DFT results

Q: What does HSE06 give for O vacancy with 2 added F atoms near the amorphous Al2O3/amorphous InGaZnO4 interface (distance from interface 2 into the amorphous InGaZnO4: 6.6 Å) (remark: one site in one model; a lower structure may be missing; not checked against measurements)?
A: The E_bind (>0 if bound) with respect to 2 separate F_i at 6.3 Å inside a-InGaZnO4, EF at the a-InGaZnO4 valence-band maximum is 2.09 eV and the interstitial-F binding energy (positive if bound) relative to 2 separate F_i 6.3 Å into amorphous InGaZnO4, Fermi energy at the a-InGaZnO4 gap center is 2.09 eV.